Ca2Cs3F7 in I4/mmm by DD-r2SCANH with spin-orbit coupling => calculated band gap 11.39 eV